AuGa2Ge7Ir8Ta9 in I-4m2, (105)-oriented surface
functional: r²SCAN
remark: may be polar
surface energy: 2.42 J/m2

Tl2Ag2TeS in P21/m
functional: r²SCAN
volume: 25.6 Å³/atom

Ni7VO8 in Fm-3m
functional: r2SCAN+U
largest atomic moment: 2.27 μB
magnetisation: 0.39 T
lead of parallel spins over the best other order: -79 meV per magnetic atom

ZnMoO4 (zinc molybdenum oxide) in C2/m
functional: r²SCAN
bulk modulus: 135 GPa

AuIn2Li in Fm-3m
functional: G0W0@r2SCAN
lifetime of electrons at 2 eV by G0W0: 10.9 fs
inelastic mean free path of electrons at 2 eV by G0W0: 12.4 nm
inelastic mean free path of electrons at 5 eV by G0W0: 3.2 nm
lifetime of holes at 2 eV by G0W0: 14.0 fs
inelastic mean free path of holes at 2 eV by G0W0: 16.1 nm

CsCa2 in P63/mmc
functional: r²SCAN
formation energy: 0.18 eV/atom

Ru2InP in Pmmn, (001) surface
functional: r²SCAN
work function: 3.69 eV

PKU-5 (Al4B6O15), (4-3-11) surface
functional: r²SCAN
surface energy: 1.31 J/m2

Heusler Fe2SnTi
functional: r2SCAN+rVV10
shear modulus: 78 GPa
Young's modulus: 196 GPa

Sn4WO11 in P-1
functional: r²SCAN
volume: 11.9 Å³/atom

ClK5O in C2/c
functional: r²SCAN
phonon-limited resistivity at 300 K along the best direction in r2SCAN, with any correction for spin-orbit coupling: 24.54 μΩ cm

LuBO3 (lutetium orthoborate) in Imma, (121)-oriented surface
functional: r²SCAN
remark: perhaps lowered by a distortion
surface energy: 0.12 J/m2

AsCd4P3 in P21, (001)-oriented surface
functional: r2SCAN+rVV10
ionization potential: 4.66 eV

CoFe3Si4 in P31, (11-22)-oriented surface
functional: r²SCAN
surface energy: 2.25 J/m2

Ga2Te5 in Cmc21, (001) surface
functional: r2SCAN+rVV10
surface energy: 0.15 J/m2

BiS3Sc in Pnma
functional: HSE
calculated least direct gap: 2.29 eV